First-principles data

Q: What does r²SCAN give for NiTa₂ (Fmmm, orthorhombic)?
A: The colour CIELAB (L*) is 82, the colour CIELAB (a*) is 1, the colour CIELAB (b*) is 10 and the colour CIELAB (C*) is 10.

Q: What does r²SCAN give for HfRuSi (P6̄2m, hexagonal)?
A: The mean interband ε2 from 800 to 2500 nm is 19.

Q: What does r2SCAN+rVV10 shifted to the HSE06 gap give for Cs3Ca2CuCl9 (C2/m)?
A: The refractive index at long wavelengths is 1.70, the electronic permittivity is 2.87, the refractive index at 589 nm is 1.73, the birefringence at long wavelengths is 0.026, the birefringence at 589 nm is 0.032 and the onset of direct absorption at 1 per μm is 2.75 eV.

Task: estimate the r²SCAN result for Ge₂IrLaY (C2/m, monoclinic).
Answer: plasma frequency 2.68 eV, rms Fermi velocity 3.64 ×10⁵ m/s, resistivity times mean free path 26.9 ×10⁻¹⁶ Ω m², lowest plasma frequency 2.07 eV, highest plasma frequency 3.23 eV and resistivity times mean free path along best axis 20.9 ×10⁻¹⁶ Ω m²